According to PET-MAD-S 1.6 (machine-learned potential), ordered GaTe0.5Se0.5 (P4/mmm, no. 123) (remark: without LO-TO splitting) has a highest zone-center phonon frequency of 122 cm⁻¹.